Simulation summary

crystal & space group & method & result \\
\hline
TaNbSe & P4/nmm, no. 129 & r²SCAN+rVV10 & modulus of elasticity in shear 53 GPa; Young modulus 132 GPa \\
Li4Ag3 & Immm, no. 71 & r²SCAN & volume per atom 15.9 Å^3/atom \\
Ag2HgSiTe4 & I-42m, no. 121 & HSE06+D3 & net spin moment 0.00 μ_B/atom \\
Mg5Te4Se & I-4, no. 82 & r²SCAN+rVV10 & volume per atom 31.8 Å^3/atom \\